{"formula": "CsCl-type GaCo", "case": "+1% equibiaxial strain in (111)", "xc": "DFT (r2SCAN)", "remark": "without LO-TO splitting", "maximum zone-center phonon frequency (no LO-TO splitting) [cm-1]": 251}
{"formula": "RuCuSrGe2", "sg": "I-4m2", "xc": "HISS", "remark": "without LO-TO splitting", "maximum zone-center phonon frequency (no LO-TO splitting) [cm-1]": 244}
{"formula": "rock salt TiC", "sg": "Fm-3m", "case": "[001] axis strained by +1.5%, remaining dimensions unchanged", "xc": "DFT (LDA)", "remark": "without LO-TO splitting", "maximum zone-center phonon frequency (no LO-TO splitting) [cm-1]": 551}
{"formula": "BaSrSc2Se6", "sg": "Cm", "xc": "DFT (r2SCAN)", "remark": "without LO-TO splitting", "maximum zone-center phonon frequency (no LO-TO splitting) [cm-1]": 270}
{"formula": "SnCuAgTi", "sg": "F-43m", "xc": "DFT (PBEsol)", "remark": "without LO-TO splitting", "maximum zone-center phonon frequency (no LO-TO splitting) [cm-1]": 177}
{"formula": "NbZrAs", "sg": "I4/mmm", "case": "in the ZrNbSb lattice", "xc": "hybrid DFT (HSE06)", "remark": "without LO-TO splitting", "maximum zone-center phonon frequency (no LO-TO splitting) [cm-1]": 228}
{"formula": "Ga2Ag2Sc", "sg": "I4/mmm", "xc": "hybrid DFT (HSE06)", "remark": "without LO-TO splitting", "maximum zone-center phonon frequency (no LO-TO splitting) [cm-1]": 260}
{"formula": "Mg2LiTlSe4", "sg": "Cm", "xc": "DFT (r2SCAN)", "remark": "without LO-TO splitting", "maximum zone-center phonon frequency (no LO-TO splitting) [cm-1]": 364}
{"formula": "GaV3O8", "sg": "Cm", "case": "uniaxial strain ε = -3.6% along [010]", "xc": "DFT (PBEsol)", "remark": "without LO-TO splitting", "maximum zone-center phonon frequency (no LO-TO splitting) [cm-1]": 922}
{"formula": "Li2ZnSiSe4", "sg": "I-4", "case": "on the lattice of Li2CdSiSe4", "xc": "DFT (PBEsol)", "remark": "without LO-TO splitting", "maximum zone-center phonon frequency (no LO-TO splitting) [cm-1]": 394}
{"formula": "In3Ga5P8", "sg": "P3m1", "xc": "DFT (r2SCAN)", "remark": "without LO-TO splitting", "maximum zone-center phonon frequency (no LO-TO splitting) [cm-1]": 385}
{"formula": "CsRb3H4Se4", "sg": "P1", "case": "-1% uniaxial strain along [100]", "xc": "DFT (PBEsol)", "remark": "without LO-TO splitting", "maximum zone-center phonon frequency (no LO-TO splitting) [cm-1]": 2281}